Computed values

Task: estimate the PBEsol+DMFT result for Ba2ScRuO6 (space group Fm-3m) (remark: not the ground state).
Answer: maximum long-time d-shell magnetic moment in the paramagnetic phase 2.315 μ_B and max. instantaneous d moment 2.639 μ_B

Q: What does DFT-r2SCAN give for rhombohedral Ca<sub>3</sub>Ni<sub>7</sub>Si<sub>2</sub> (space group R-3m)?
A: The E<sub>form</sub> is -0.38 eV per atom.

Task: estimate the DFT-r2SCAN result for Sr2TiPd3As4 (space group P-4m2).
Answer: E<sub>form</sub> -0.93 eV per atom

Task: estimate the DFT-r2SCAN result for Mn substituting for Rh in Sr3ScRhO6 (space group R-3c) (1 in 4).
Answer: total magnetic moment per cell 4 μ_B and maximum local spin moment 3.402 μ_B

Q: What does DFT-HSE06 give for Pt substituting for Au (site 2 of 3) in Au6Si (space group P4/mmm) (1 in 24)?
A: The D(E) averaged from about 0.4 eV below to about 0.4 eV above E<sub>F</sub> is 0.287 states/eV per atom.

Task: estimate the DFT (LDA) result for a sheet of BiSbSe3 (space group Pmn21) (2 layers).
Answer: effective mass of electrons 0.17 m_e

Task: estimate the DFT-r2SCAN result for rhombohedral B<sub>5</sub>SbAs<sub>4</sub>(11-20) (space group R3m) (thickness t = 6.9 Å).
Answer: surface energy σ 1.37 J m-2

Q: What does DFT (LDA) give for a nanosheet of monoclinic RuInI<sub>6</sub> (space group C2) (2 ML)?
A: The work function φ is 5.44 eV.